Simulation summary

We ran r²SCAN+U on rhombohedral Fe₄V₃O₁₂ (R3̄, #148) and found that its volume is 10 Å³ per atom.